Computed values

Task: estimate the DFT-r2SCAN result for interstitial Zn in Cu8Si (I4/mmm).
Answer: change in total magnetization of the cell upon insertion of one Zn atom 0.00 Bohr magnetons

Q: What does r2SCAN+rVV10 give for interstitial zinc in tetragonal Hg3BeSe4 (I-42m)?
A: The change in total magnetization of the cell upon insertion of one Zn atom is 0.00 Bohr magnetons.